Simulation summary

When tetragonal K2NaOF (P4/nmm, tetragonal) is calculated with an optimally tuned hybrid (PBE-based), the theoretical Eg,dir − Eg,fund (OT hybrid functional) is 0.00 eV, the tuned SR EXX fraction is 28.3 % and the quadratic spread of the Wannier function used to tune the functional is 1.14 Å².